Simulation summary

Within r²SCAN, FeS5Th2 (C2/c) is found to have a heat of formation of -1.9 eV/atom.

When YF3 (orthorhombic, Pnma) is measured, the formation enthalpy is -410.7 kcal/mol (298 K). YF3 (yttrium fluoride) (Pm-3m) was studied in r²SCAN, where its heat of formation equals -4.4 eV/atom.